{"compound": "rock-salt InAs", "space_group": "Fm-3m", "method": "revPBE", "K0 [GPa]": 58, "lab value": "bulk modulus = 40.6 GPa (rock-salt, high-pressure phase, extrapolated to zero pressure, EDXD)"}
{"compound": "CoNi4Si10", "space_group": "R-3m, #166", "method": "PET-OMat-S (machine-learned potential)", "K0 [GPa]": 145}
{"compound": "InGa2SbAs2", "space_group": "P3m1, #156", "method": "PET-OMAD-S (machine-learned potential)", "K0 [GPa]": 54}
{"compound": "Hg2Cd2S3Se", "space_group": "P3m1", "method": "LDA", "K0 [GPa]": 62}
{"compound": "PtHgPb", "space_group": "Imma, #74", "method": "PET-OMat-S (machine-learned potential)", "K0 [GPa]": 69}
{"compound": "SrCoSO2", "space_group": "P4/mmm, #123", "method": "PET-OMat-S (machine-learned potential)", "K0 [GPa]": 86}
{"compound": "NiPd", "space_group": "P-6m2, #187", "method": "PBEsol", "K0 [GPa]": 206}
{"compound": "Cd4S3Te", "space_group": "P3m1, #156", "method": "MACE-MPA-0 (machine-learned potential)", "K0 [GPa]": 43}
{"compound": "TiNbPt4Al2", "space_group": "P4/mmm, #123", "method": "PET-OMat-S (machine-learned potential)", "K0 [GPa]": 189}
{"compound": "Ru2CoNiAl4", "space_group": "R-3m, #166", "method": "SevenNet-0 (machine-learned potential)", "K0 [GPa]": 197}
{"compound": "Ta2SiC", "space_group": "P4/mmm, #123", "method": "PBE", "K0 [GPa]": 212}
{"compound": "InGa4AlN6", "space_group": "Cm, #8", "method": "GFN1-xTB (tight binding)", "K0 [GPa]": 94}